Calculated properties

We ran r2SCAN+rVV10 on Au2 cluster adsorbed on clean RuAl(110) (adsorption only, no surface reaction) (remark: this method missed its lab check; the program warned about an electronic state; the slab's magnetism may be an artefact) and found that its energy of the heaped or upright form relative to the flat-lying form is 1.75 eV.